{"compound": "Ag3SbS2Te2", "space_group": "C2", "method": "MACE-MPA-0 (machine-learned potential)", "wavenumber of the lowest-lying optical phonon at the Brillouin zone centre (negative if imaginary) [cm-1]": 26.91}
{"compound": "L12 TiRh3", "system": "+1.5% [111] uniaxial strain", "method": "HSE06", "wavenumber of the lowest-lying optical phonon at the Brillouin zone centre (negative if imaginary) [cm-1]": 159.4}
{"compound": "tetragonal Ba4PbO5", "space_group": "I4", "system": "biaxial ε_∥ = +1%, (001) plane", "method": "r2SCAN", "wavenumber of the lowest-lying optical phonon at the Brillouin zone centre (negative if imaginary) [cm-1]": -79.25, "direction-averaged optical dielectric constant": 4.495, "directionally averaged long-wavelength refractive index": 2.120, "Δn (n_e − n_o)": -0.050}
{"compound": "Sb2O2Te", "space_group": "I4/mmm", "method": "MACE-MPA-0 (machine-learned potential)", "wavenumber of the lowest-lying optical phonon at the Brillouin zone centre (negative if imaginary) [cm-1]": -73.64}
{"compound": "Cd2Zn2STe3", "space_group": "Pmm2", "method": "PBEsol", "wavenumber of the lowest-lying optical phonon at the Brillouin zone centre (negative if imaginary) [cm-1]": 34.77}
{"compound": "orthorhombic Ag4Al3", "space_group": "Immm", "method": "PBEsol", "wavenumber of the lowest-lying optical phonon at the Brillouin zone centre (negative if imaginary) [cm-1]": 56.02}
{"compound": "Al2PbBr6", "space_group": "R3", "system": "on the lattice of Ga2PbBr6", "method": "LDA", "wavenumber of the lowest-lying optical phonon at the Brillouin zone centre (negative if imaginary) [cm-1]": 32.20}
{"compound": "orthorhombic tantalum monoboride", "space_group": "Cmcm", "system": "+1.6% equibiaxial strain in (001), other strain components zero", "method": "HSEsol", "wavenumber of the lowest-lying optical phonon at the Brillouin zone centre (negative if imaginary) [cm-1]": 158.8}